DFT results

Within BEEF-vdW, the (0001) facet of Cu-Sn compound Cu₂Sn₃ (space group R3̄c, no. 167) (10.5 Å thick film) (remark: doubtful: it includes the strain energy of another functional's geometry) is found to have a surface energy of 0.68 J/m².
Cd₃ZnS₂Te₂(112̄0) surface (space group P3m1, no. 156) (8.5 Å thick film) was studied in PBEsol, where its surface energy equals 0.24 J/m².
The (112̄0) facet of silver thallium oxide (AgTlO₂) (space group R3̄m, no. 166) (8.6 Å thick film) was studied in r2SCAN, where its surface energy equals 0.62 J/m².
The (010) facet of lanthanum nickel antimonide (La₂NiSb) (space group Pnma, no. 62) (9.0 Å thick film) was studied in PBEsol, where its surface energy equals 1.14 J/m².